According to transition-state theory on r²SCAN+rVV10, the reaction SiH3Cl(g) → SiH2Cl* + H* (dissociative adsorption; SiH2Cl goes to the Si rest atom and H to the Si adatom) at an adatom and the nearest rest atom (bare Si and bare Si) on clean Si(111)-2×2 with adatoms (simulation cell of area 1.54 nm²) (remark: this method missed its lab check on barriers) has a log10 of the rate constant of crossing the barrier in s⁻¹ (from the adsorbed state, 800 °C) of 8.9 and a log10 of the rate constant of crossing the barrier in s⁻¹ (from the adsorbed state, 1000 °C) of 9.2.
According to r²SCAN+rVV10, the reaction [C6H5N]H* + Mo(NtBu)2(NMe2)2 → [C6H5N]Mo(NtBu)2(NMe2)* + HNMe2 (Mo(NtBu)2(NMe2)2 = bis(tert-butylimido)bis(dimethylamido)molybdenum) at a full inhibitor layer of aniline (bound by aniline → C6H6N* + ½ H2; 2.6 per nm²) on bare Mo(110) slab (supercell area of 1.54 nm²) (remark: not checked against measurements) has a reaction energy (from the separated reactants to the adsorbed products) of 0.24 eV and a reaction energy (from the separated reactants to the separated products) of -0.55 eV.
According to RPBE + harmonic transition-state theory on rescaled r²SCAN geometries and vibrations, H migration by the interstitial mechanism in Ir in Fm-3m (no tunneling) (remark: the same calculation in r2SCAN missed its lab check on activation energies) has a log10 of the diffusivity in m²/s (100 °C) of -12.6, a log10 of the diffusivity in m²/s (400 °C) of -10.0, a log10 of the diffusivity in m²/s (800 °C) of -8.8, an activation energy of diffusion (Arrhenius slope at 400 °C) of 0.42 eV and a log10 of the diffusion prefactor D0 in m²/s (400 °C) of -6.8.
At the r²SCAN on HSE06 geometries level, the Ga vacancy (V<sub>Ga</sub>) in β-gallium sesquioxide in C2/m (charge -1, spin 1, on the Ga site with 4 O at a mean 1.84 Å, about C2h symmetry, nucleus: Ga with 6 O at 1.97 to 2.03 Å, part of the defect, 3.72 Å from the atom with the most spin) shows a quadrupole coupling eQVzz/h of ⁶⁹Ga of 19.3 MHz and a net spin on the atom (in its Voronoi cell) of -0.001 electrons.
According to RPBE//rev-vdW-DF2, RuH<sub>2</sub>(PF<sub>3</sub>)<sub>3</sub> adsorbed on Ru(0001) with a precoverage of 5.7 CO nm⁻² (A = 1.59 nm²) (remark: the same calculation in rev-vdW-DF2 missed its lab check on clean surfaces) has a formation energy (against Ru(s), HF(g), PH3(g) and H2(g)) of -4.29 eV.
According to r²SCAN+rVV10, a 4-atom Rh cluster on graphene (lowest flat-lying form) has a shortest Rh-Rh distance within the cluster of 2.54 Å, a shortest distance to a surface C atom of 2.10 Å, a net Bader charge on the cluster of 0.54 e, a net Hirshfeld spin moment on the cluster of 5.6 μB and an adhesion energy against the free cluster frozen in this shape (positive if bound) of 2.61 eV.
At the PBEsol ΔSCF on r²SCAN+rVV10 geometries level, a C atom (bonded to H, 2 C and Ru; C-C 1.41 to 1.43 Å, C-Ru 2.19 Å; one of 2 alike) of gaseous tricarbonyl(1,3-cyclohexadiene)ruthenium (Ru(chd)(CO)3) (isolated molecule) (remark: its lab check passed, but lacked some of these elements) shows a core-level C 1s binding energy (from the vacuum level, calibrated to one measured line) of 290.99 eV and a core-level C 1s binding-energy shift (relative to C bonded to 4 H in gaseous CH4) of 0.15 eV.
According to LAK on r²SCAN geometries, an O atom (bonded to 3 In and 1 Ga; to 2 In and 1 Ga without the defect; 2.51 Å from the defect) at an O vacancy holding one H (charge -1; as H on metal; the missing O was bonded to 2 In and 1 Ga; nearest metals Ga at 1.9 Å, In at 2.0 Å, In at 2.2 Å, Zn at 3.3 Å and Zn at 3.4 Å) in InGaZnO<sub>4</sub> (amorphous, low density, 4.75 g/cm³) (remark: such values missed their lab check; a learned potential made the glass; the structure isn't a minimum in HSE06; metals trap two of the electrons, and in HSE06 such forms are almost never as stable as charge +1) has a quadrupole coupling C_Q of ¹⁷O of 2.86 MHz.
At the DFT (r2SCAN) level, wurtzite-structure AlN containing 8.33 at.% magnesium and 8.33 at.% silicon relative to total cations ((0001) growth plane, +3% biaxial strain, disorder represented by a single quasi-random Al<sub>40</sub>Mg<sub>4</sub>Si<sub>4</sub>N<sub>48</sub> supercell) (remark: not checked against measurements) shows a lattice constant a of 3.206 Å and a lattice constant c of 4.896 Å.
At the transition-state theory on r²SCAN+rVV10 level, benzenethiol adsorbed on amorphous SiO2 with 4.1 OH per nm² (1.45 nm² cell, gas at 10 Pa) (remark: not checked against measurements; one patch of a glass that a learned potential made; the slab has a lower form) shows a log10 of the equilibrium fractional coverage by the intact molecule, ignoring reactions (250 °C) of -5.1.
According to ωB97X-D3(BJ), the reactant-side complex (MoCl<sub>5</sub> + SiF(OSiH<sub>3</sub>)<sub>3</sub> → MoCl<sub>4</sub>F + SiCl(OSiH<sub>3</sub>)<sub>3</sub>, gas phase) (doublet; second reactant: a molecular model of a fluoride; surface modeled: silica) has a Si-Cl distance (bond that the reaction forms) of 3.51 Å and a Si-Cl Mayer bond order (bond that the reaction forms) of 0.03.
At the hybrid DFT (HSE06) level, a Si dangling bond (backed by three Si) near the interface of HfO2/SiO2 on Si(001) (0.6 Å into the Si from interface 4, the lower (001) face of Si against SiO2, total charge 0, reaction: Si• + H2 → Si-H + H) (remark: one path at one site in one model; the released atom ends up bonded, not free; an end point may not be fully relaxed; the path dips below its end; this method missed its lab check) shows an energy of the final state relative to the neutral dangling bond alone and H2 in the gas of 0.66 eV.
At the r²SCAN+rVV10//rev-vdW-DF2 level, MoOCl<sub>4</sub> adsorbed on the silicon-terminated (112) face of tetragonal MoSi<sub>2</sub> already covered with 19.4 molybdenum atoms per square nanometer (A = 1.24 nm²) (remark: the same calculation in rev-vdW-DF2 missed its lab check on clean surfaces; the surface itself rearranges; the layer rearranges into a lower form than its reference; an adsorbed state may be short-lived; it may split as it lands) shows an adsorption energy (negative if bound) of -8.50 eV.
At the DD-r²SCAN level, interstitial Rh (Rh<sub>i</sub>) in monoclinic hafnium(IV) oxide (total spin moment of 0 μB in the +1 charge state and 1 μB in the 0 charge state) (remark: one charge is never the lowest (negative U); such barriers missed their lab check, and real ones can be far lower) shows a Marcus capture barrier (electron capture at charge +1) of 0.00 eV.
According to PBEsol + Boltzmann transport with a constant mean free path, SrPd<sub>2</sub>As<sub>2</sub> (strontium palladium arsenide) in I4/mmm (after r2SCAN structural relaxation) (remark: the same calculation in r2SCAN missed its lab check; a component's sign depends on the scattering that is assumed) has an ordinary weak-field Hall coefficient at 295 K (negative if electron-like) (field along a) of -0.007 ×10⁻¹⁰ m³/C, an ordinary weak-field Hall coefficient at 295 K (negative if electron-like) (field along c) of -1.00 ×10⁻¹⁰ m³/C and an ordinary weak-field Hall coefficient at 295 K (negative if electron-like) (averaged over directions) of -0.339 ×10⁻¹⁰ m³/C.
At the r²SCAN+SOC level, Ca<sub>5</sub>Ge<sub>3</sub> (calcium germanide) in I4/mcm (after r2SCAN structural relaxation) (remark: the structure isn't fully relaxed; its Fermi surface is small, so slight doping could change this greatly) shows a product ρλ of resistivity and mean free path (constant mean free path, along a) of 186 ×10⁻¹⁶ Ω m², a product ρλ of resistivity and mean free path (constant mean free path, along c) of 155 ×10⁻¹⁶ Ω m² and a product ρλ of resistivity and mean free path (constant mean free path, from the conductivity's mean over directions) of 174 ×10⁻¹⁶ Ω m².
According to r²SCAN+rVV10, one Ar atom in Ta<sub>2</sub>O<sub>5</sub> with an amorphous structure (lowest-energy solute site in one amorphous cell, centred 2.51 Å from the nearest atom of the solute-free host, minimum solute–host separation r(Ar–O) = 2.74 Å) (remark: not checked against measurements; a learned potential made the glass) has a solution energy (from the free gas, negative if bound) of 0.23 eV and a zero-point correction to the solution energy of 0.03 eV.
At the HSE06//r²SCAN+rVV10 level, a single Ni adatom on one-layer MoS<sub>2</sub> (remark: the same calculation in r2SCAN+rVV10 missed its lab check on barriers) shows a hopping diffusion barrier in the easiest direction of 0.783 eV.
According to r²SCAN+rVV10, antipolar orthorhombic (Pbca) HfO2 with Al on 6.25% of the cation sites and Ta on 6.25% of the cation sites (stress-free, one quasi-random Hf28Al2Ta2O64 cell) has a mean Bader charge of Al of 2.60 e, a mean Bader charge of Hf of 2.73 e, a mean Bader charge of Ta of 3.04 e and a mean Bader charge of O of -1.37 e.
According to r²SCAN+rVV10, the reaction BuSH → SH* + C4H9* (BuSH = butanethiol) on bare TiN(100) surface (supercell area of 1.16 nm²) has a Bader charge of the reacting C atom at the transition state of -0.04 e and a Bader charge of the reacting S atom at the transition state of -0.39 e.
At the r²SCAN+rVV10 level, the etch step H(g) → H (on its neighbour Ge), with the surface's Ge-Ge parted (the first reaction of H• near the Ge-Ge back bond of (*Ge)2GeH2; once the site has reacted with 1 H2) on 2×1-reconstructed Si<sub>0.5</sub>Ge<sub>0.5</sub>(100) surface, one H per dimer atom (cell area 1.22 nm²) (remark: one random arrangement of the alloy) shows a zero-point correction to the reaction energy (from the separated reactants to the product) of 0.19 eV.
At the r²SCAN+rVV10 level, HfCl4 adsorbed on bare hexagonal La2O3(0001) (coverage 0.83 per nm², intact) (remark: not checked against measurements) shows an adsorption energy (negative if bound) of -2.90 eV.
At the transition-state theory on HSE06-D3(BJ)//r²SCAN+rVV10 level, MoCl5 adsorbed on a full inhibitor layer of butylphosphonic acid (bound by BuPO3H2 + OH* → PC4H10O3* + H2O; 1.4 per nm²) on model native oxide of W: a-WO<sub>3</sub>, 4.1 OH nm⁻² (1.46 nm² supercell, gas pressure 10 Pa) (remark: not checked against measurements; one patch of a glass that a learned potential made; with estimated vibrations) shows a log10 of the equilibrium fractional coverage by the intact molecule, ignoring reactions (400 °C) of -4.6.
At the r²SCAN-D4//ωB97X-D3(BJ) level, the gas-phase dissociative ionization e⁻ + CoCp(PH3) → Co(PH3)⁺ + Cp + 2 e⁻ (remark: not checked against measurements) shows a thermochemical threshold energy at 0 K of 10.06 eV.
At the r²SCAN ΔSCF on r²SCAN+rVV10 geometries level, an F atom (in F3Mo; bonded to Mo; accepting an H bond from O; one of 3 alike) of the adsorbed product of the step O-H* + (O)2MoF4* → (O)3MoF3* + HF (earlier: MoF6 binds at O-H and loses F as HF, then the grafted group loses F as HF to another O-H) on hydroxylated alpha-phase Al<sub>2</sub>O<sub>3</sub> (0001) with 15.3 × 10¹⁴ bridging OH groups per cm² (at a coverage of 0.73/nm²) (remark: its lab check passed, but had no case like this; the product may have lower forms) shows a core-level F 1s binding energy (from the vacuum level of the adsorbate-free surface, calibrated to one measured line) of 688.21 eV.
At the r²SCAN with HSE06 band edges level, interstitial B (B<sub>i</sub>) in 3C-carborundum (remark: a lower state may be missing) shows a highest stable charge of 3 e and a lowest stable charge of 0.00 e.
At the r²SCAN on r²SCAN+rVV10 geometries level, a Cl atom (bonded to Si) of intact adsorbed SiCl4 on beta-Si<sub>3</sub>N<sub>4</sub> (0001) (clean surface) (at a coverage of 0.67/nm²) (remark: the surface is metastable, as it has a lower form; at best metastable, as a reacted form is lower; less sure, as electrons probably drifted into a level that the hole pulls down) shows a Bader charge of Cl (with the core hole, counting its charge) of 0.02 e and an adsorbate's gain of Bader electrons with the core hole (which overstates the charge transfer) of 0.31.
According to hybrid DFT (HSE06), Fe on Ti's site in anatase TiO2 in I41/amd (charge -2, spin 2, about D2d symmetry, nucleus: Fe with 6 O at 2.04 to 2.11 Å, part of the defect and with the most spin) (remark: transition-metal guests' couplings missed their lab check; the orbital term is left out, and may be large) has an isotropic ⁵⁷Fe hyperfine coupling a of -22.1 MHz and an axial ⁵⁷Fe hyperfine coupling b (A∥ = a + 2b) of 5.15 MHz.
At the r²SCAN+rVV10 level, a bilayer of GaSe-type Ga2SSe (Se-Ga-Ga-S from the bottom) on H-MoTe2 in AbA BaaB stacking (bottom-up stacking notation, uppercase anions, strained into a commensurate 1×1 cell) (remark: not checked against measurements) shows a valence band maximum relative to the vacuum above (at K) of -5.336 eV, a share of the valence band maximum on layer 1 from the bottom of 100 %, a share of the valence band maximum on layer 2 from the bottom of 0.00 %, a conduction band minimum relative to the vacuum above (at K) of -4.290 eV, a share of the conduction band minimum on layer 1 from the bottom of 100 % and a share of the conduction band minimum on layer 2 from the bottom of 0.00 %.
At the r²SCAN+rVV10 level, aluminum replacing hafnium paired with a vacancy of oxygen at the 180-degree domain wall on (110) in polar orthorhombic (Pca21) Hf<sub>0.5</sub>Zr<sub>0.5</sub>O<sub>2</sub> (with the tetragonal pattern reversed and the polar layers in register, cations ordered in planes that alternate along c, charge +1, defect at (0, 0, 0) and (0.25, -0.25, 0.25) of the non-polar parent's cell, 3-fold O site, one defect per 74 Å² of wall, wall moving with oxygen crossing the cation plane) (remark: not checked against measurements; depends on the cell's width; an upper bound; uncorrected for its images' field, which can attract the wall) shows a barrier for the wall to step through the defect (easier direction) of 0.274 eV, a barrier for the wall to step through the defect (harder direction) of 0.800 eV, a highest overall climb for the wall to pass the defect (easier direction) of 0.872 eV and a highest overall climb for the wall to pass the defect (harder direction) of 0.872 eV.
According to PBE0-D3(BJ)//ωB97X-D3(BJ), the gas-phase dissociative ionization e⁻ + YH(OEt)2 → Y(OEt)2 + H⁺ + 2 e⁻ (remark: not checked against measurements) has a thermochemical threshold energy at 0 K of 16.37 eV.
According to ωB97M-V/SMD//B3LYP-D4, H<sub>3</sub>PO<sub>4</sub>-mediated Ga–Sb bond scission in the GaSb model cluster Ga(OH)<sub>2</sub>(H<sub>2</sub>O)-SbH<sub>2</sub> in water (3 additional explicit water molecules, 1 M etchant, pathway in which the metal first binds the incoming group) (remark: this method missed its lab check; the change with temperature is unreliable; the metal has fewer neighbors than in many solids, so may react far more easily than its film; the metal may hold too few waters; ωB97M-V's barriers on metals are below measured ones) has a Gibbs energy barrier at 80 °C (largest rise from the reactants or any minimum reached first) of 92.2 kJ/mol, a log10 of the Eyring rate per bond in s⁻¹ (80 °C, 1 mol/L of etchant) of -0.8, a Gibbs energy barrier at 160 °C (largest rise from the reactants or any minimum reached first) of 94.6 kJ/mol and a log10 of the Eyring rate per bond in s⁻¹ (160 °C, 1 mol/L of etchant) of 1.6.